Simulation summary

| Crystal | System | Theory | Remark | Infrared intensity lost (per cell, as that of one line of the same height) [km/mol] |
|---|---|---|---|---|
| hydroxylated α-cristobalite SiO2(101) (single silanols, 4.9 OH/nm²) | loss peak (mostly the O-H stretch of weakly hydrogen-bonded OH bonded to Si) in the infrared difference spectrum (after less before, reacting groups only, field normal to the surface, 20 cm-1 line width) of the step O-H* + RuCp2 → O-Ru(C5H5)* + CpH, computational cell 1.6 nm² in area | r2SCAN+rVV10 | not checked against measurements; the product may have lower forms | 18 |